Calculations on rhombohedral Ga3AlBAs5 (R3m, #160) with PBEsol yield a formation energy per atom of -0.15 eV per atom.
Calculations on Cd2GeSe4 (I-4) with r2SCAN yield a formation energy per atom of -0.56 eV per atom.
Calculations on cubic Cr13Sn3 (Pm-3m, #221) with PET-OMat-S (machine-learned potential) yield a formation energy per atom of 0.24 eV per atom.
With r2SCAN, we obtain for orthorhombic Sr2Si3 (Cmcm, #63) a formation energy per atom of -0.45 eV per atom.
With LDA, we obtain for Ga3PAs2 (I-4m2) a formation energy per atom of -0.33 eV per atom.
With r2SCAN, we obtain for Ba2CuCd4Al3 (P-4m2) a formation energy per atom of -0.19 eV per atom.
With LDA, we obtain for trigonal Pb2AlGaSn2H2 (P3m1, #156) (remark: doubtful: it includes the strain energy of another functional's geometry) a formation energy per atom of 0.14 eV per atom.
With PBEsol, we obtain for tetragonal HfCrPd6 (P4/mmm, #123) a formation energy per atom of -0.47 eV per atom.